interstitial F at the coincidence interface of Si-terminated NiSi2(111) with N-terminated TiN(111) (one solute atom per 0.88 nm², matched at 7:12 surface cells, rotated by 10.9°, TiN strained by -2.8% and -2.8%) was studied in r2SCAN (remark: not checked against measurements; an idealized interface, with no sites tried inside the TiN; the fracture surfaces are metastable; the conductor would break within itself first), where its free-surface segregation energy from an interstitial site in bulk NiSi2 (negative if bound) (solute on the TiN fracture surface) equals -3.81 eV.